Computed values

formula  symmetry  theory  result
Cs2Ta4O11  R-3m, no. 166  r²SCAN  magnetization M 0.0 Bohr magnetons per atom
Y2Mg3Rh8Bi3  Pm-3m, no. 221  r²SCAN  formation energy per atom -0.5 eV atom⁻¹
Hg3Nb2Se4  Imm2  r²SCAN  maximum local magnetic moment 0.34 μB; Js 0.00 T; spin polarization ratio at the Fermi energy (absolute value) 7 %
CsMnP  P4/nmm, no. 129  r2SCAN+rVV10  formation energy per atom -0.7 eV atom⁻¹